Simulation summary

solid Sc(C5HMe4)2(BH4) (C5HMe4 has SMILES Cc1c(C)c(C)[cH-]c1C) (molecular crystal, SG P21/c, 4 f.u./primitive cell) was studied in r2SCAN+rVV10//rev-vdW-DF2 (remark: the same calculation in rev-vdW-DF2 missed its lab check on differences between like compounds), where its sublimation energy excluding zero-point and thermal contributions equals 133.3 kJ mol⁻¹ and its molar enthalpy of sublimation at T = 298 K, taken as the electronic sublimation energy minus 2RT equals 128.4 kJ mol⁻¹.